DFT results

1. Os (space group P6₃/mmc, No. 194), substitutional rhodium: PBEsol on r2SCAN geometries (remark: not checked against measurements) dissolution energy of Rh, referenced to bulk Rh 0.10 eV